## 15R-zinc sulfide, bismuth-on-zinc substitution (Bi_Zn) (site 4 of 5), site fraction 1/15
r2SCAN results
computed largest Eg near the Fermi energy: 1.347 eV
computed energy separation between the highest filled and lowest empty states: 0.000 eV
experimental value: undoped ZnS (sphalerite, F-43m): band gap = 3.6 eV (at Γ)